crystal & case & method & remark & Hf 4f7/2 BE (vs. E_vac of the adsorbate-free surface, one-point calibration to experiment) [eV] \\
\hline
hydroxylated monoclinic HfO2(-111), with 2.3 terminal OH, 2.3 bridging OH and 2.3 H2O per nm² & surface Hf atom (bonded to 6 O, and to N of the adsorbate; 1.8 Å below the adsorbate-free surface's top heavy atom) beside the adsorbed product of the step O-H* + Ta(NMe2)5 → O-Ta(NMe2)4* + HNMe2, coverage 0.76 per nm² & PBEsol ΔSCF on r2SCAN+rVV10 geometries & its lab check passed, but had no case like this; its calibration, in a metal, may not carry over; the product may have lower forms; less sure for a transition metal in a compound & 20.65 \\